First-principles data

- alpha-potassium tetrabromozincate: r²SCAN+rVV10 ρ_calc 3.44 g/cm3, formation energy with respect to competing phases -17 meV/atom, E_coh per atom 2.95 eV per atom
- Li₂PbCl₆ (space group C2/m, no. 12): r²SCAN+rVV10 ρ_calc 3.43 g/cm3, E_coh per atom 2.99 eV per atom
- Nb₃BS (space group Cmcm, no. 63): r²SCAN+rVV10 ρ_calc 7.19 g/cm3, formation energy with respect to competing phases 65 meV/atom, E_coh per atom 6.72 eV per atom, density of states at the Fermi energy 0.40 per eV per atom
- KRhAsF (space group P4/mmm, no. 123): DFT-r2SCAN ρ_calc 4.41 g/cm3, formation energy with respect to competing phases 649 meV/atom, E_coh per atom 3.60 eV per atom, density of states at the Fermi energy 0.45 per eV per atom
- SrAl2S4 (space group I422): DFT-r2SCAN ρ_calc 2.71 g/cm3, formation energy with respect to competing phases 27 meV/atom, E_coh per atom 4.65 eV per atom
- LaIr₂ (space group Fd3̄m, no. 227): DFT-r2SCAN ρ_calc 15.22 g/cm3, formation energy with respect to competing phases -117 meV/atom, E_coh per atom 6.84 eV per atom, density of states at the Fermi energy 0.31 per eV per atom
- distrontium cerate (space group Pbam, no. 55): DFT-r2SCAN ρ_calc 5.51 g/cm3, formation energy with respect to competing phases -36 meV/atom, E_coh per atom 6.04 eV per atom
- SrC6 (space group P63/mmc): r²SCAN+rVV10 ρ_calc 3.35 g/cm3, E_coh per atom 6.98 eV per atom, density of states at the Fermi energy 0.22 per eV per atom
- Tl₂Si₄O₉ (space group C2, no. 5): r²SCAN+rVV10 ρ_calc 4.68 g/cm3, formation energy with respect to competing phases 40 meV/atom, E_coh per atom 5.89 eV per atom
- Pb₂MgGe₂O₇ (space group P4̄2₁m, no. 113): DFT-r2SCAN ρ_calc 6.29 g/cm3, formation energy with respect to competing phases 28 meV/atom, E_coh per atom 4.77 eV per atom
- LiYPtSn (space group F4̄3m, no. 216): DFT-PBEsol ρ_calc 9.26 g/cm3
- TlSe (space group Fm-3m): DFT-PBE ρ_calc 8.36 g/cm3, formation energy with respect to competing phases 40 meV/atom, E_coh per atom 2.56 eV per atom, density of states at the Fermi energy 0.61 per eV per atom; vs experiment: TlSe (tetragonal, I4/mcm): density 8.2 g/cm³
- Ba₃Al₈ (space group I4/mmm, no. 139): DFT-PBE ρ_calc 3.55 g/cm3, formation energy with respect to competing phases 1 meV/atom, E_coh per atom 3.26 eV per atom, density of states at the Fermi energy 0.29 per eV per atom
- TmAlO3 (space group P63/mmc): DFT-PBEsol ρ_calc 7.18 g/cm3
- ThPBr (space group Pmmn, no. 59): r²SCAN+D4 ρ_calc 5.91 g/cm3, formation energy with respect to competing phases 158 meV/atom
- MnP-type tungsten phosphide: DFT-PBE ρ_calc 12.13 g/cm3, formation energy with respect to competing phases 29 meV/atom, E_coh per atom 6.32 eV per atom, density of states at the Fermi energy 0.41 per eV per atom; vs experiment: density 12.3 g/cm³ (MnP-type)
- NaAlTe₂ (space group I4̄2d, no. 122): r²SCAN+rVV10 ρ_calc 3.82 g/cm3, formation energy with respect to competing phases 7 meV/atom, E_coh per atom 3.27 eV per atom
- Th₃N₂S₂F₂ (space group I4mm, no. 107): vdW-DF3-opt2 ρ_calc 8.60 g/cm3, formation energy with respect to competing phases 52 meV/atom
- Ag₂PtO₂ (space group P3̄m1, no. 164): DFT-r2SCAN ρ_calc 9.85 g/cm3, formation energy with respect to competing phases 160 meV/atom, E_coh per atom 3.65 eV per atom, density of states at the Fermi energy 0.48 per eV per atom
- AlAsO4 (space group R32): r²SCAN+rVV10 ρ_calc 2.68 g/cm3, formation energy with respect to competing phases 158 meV/atom, E_coh per atom 5.12 eV per atom; vs experiment: AlAsO4 (alarsite, P3121): density 3.32 g/cm³
- Cs₂InAlO₄ (space group I4̄, no. 82): DFT-r2SCAN ρ_calc 5.16 g/cm3, formation energy with respect to competing phases 26 meV/atom, E_coh per atom 4.54 eV per atom
- Zr₃Al₃C₅ (space group R3m, no. 160): DFT-r2SCAN ρ_calc 5.11 g/cm3, formation energy with respect to competing phases 29 meV/atom, E_coh per atom 6.65 eV per atom, density of states at the Fermi energy 0.09 per eV per atom; vs experiment: Zr3Al3C5 (P63/mmc): density 5.02 g/cm³ (ceramic)
- Tb₂Ni₂Cd (space group Cmmm, no. 65): DFT-r2SCAN ρ_calc 9.01 g/cm3, formation energy with respect to competing phases -27 meV/atom, density of states at the Fermi energy 0.64 per eV per atom
- HoNi2Si2 (space group I4/mmm): DFT-r2SCAN ρ_calc 7.70 g/cm3, formation energy with respect to competing phases -58 meV/atom, density of states at the Fermi energy 0.59 per eV per atom
- CsPt₃Ag₂ (space group P6/mmm, no. 191): DFT-PBE ρ_calc 12.25 g/cm3, E_coh per atom 3.66 eV per atom, density of states at the Fermi energy 0.60 per eV per atom
- YNbN2 (space group R-3m): DFT-r2SCAN ρ_calc 7.10 g/cm3, formation energy with respect to competing phases 89 meV/atom, E_coh per atom 6.59 eV per atom, density of states at the Fermi energy 0.37 per eV per atom
- Mg₂Zr₃ (space group P3̄m1, no. 164): BEEF-vdW ρ_calc 4.57 g/cm3, density of states at the Fermi energy 1.01 per eV per atom
- rhombohedral copper scandium oxide: DFT-r2SCAN ρ_calc 4.59 g/cm3, formation energy with respect to competing phases 12 meV/atom, E_coh per atom 5.99 eV per atom
- LuZrSb (space group I4/mmm, no. 139): DFT-r2SCAN ρ_calc 8.81 g/cm3, formation energy with respect to competing phases 12 meV/atom, E_coh per atom 5.03 eV per atom, density of states at the Fermi energy 0.89 per eV per atom
- BaThAu₄ (space group P6/mmm, no. 191): r²SCAN+rVV10 ρ_calc 12.53 g/cm3, formation energy with respect to competing phases 19 meV/atom, E_coh per atom 4.72 eV per atom, density of states at the Fermi energy 0.66 per eV per atom
- Cs3Ba5Au10Sn2 (space group R-3m): DFT-PBE ρ_calc 7.17 g/cm3, formation energy with respect to competing phases 29 meV/atom, E_coh per atom 3.02 eV per atom, density of states at the Fermi energy 0.63 per eV per atom
- KTa(BO₃)₂ (space group R3̄, no. 148): r²SCAN+rVV10 ρ_calc 4.59 g/cm3, formation energy with respect to competing phases 24 meV/atom, E_coh per atom 6.70 eV per atom